crystal, space group, system, theory, remark, work function Φ [eV]
CuIn2AsSe2 (103) surface, No. 119, "terminated by Se over As, Se and CuIn2", r²SCAN+rVV10, -, 6.2
C15 Laves phase BaPd2 (100) surface, -, terminated by a half-occupied layer of Ba over 2 Pd, r²SCAN, -, 2.7
ScMgPt2Ga4 (100) surface, No. 38, terminated by a half-occupied layer of Ga over MgPt, r²SCAN, -, 4.3
Sc2Cr4Si5 (110) surface, No. 72, terminated by Sc over 4 Si, r²SCAN, -, 3.5
Sb2F13 (012) surface, No. 2, terminated by Sb over F, r²SCAN+rVV10, "The work function lies outside the usual range, so it may be wrong", 10.4
Ba5Si3 (001) surface, No. 130, terminated by Si over 4 Ba, r²SCAN, -, 3.0
LaNi3Al9, R32, "(10-11) surface, ending in half a plane of Al over Al and Ni", r²SCAN, -, 4.0
V4Co5Sb5 (120) surface, No. 82, terminated by V4Co5Sb5 over V4Co5Sb5, r²SCAN, -, 4.5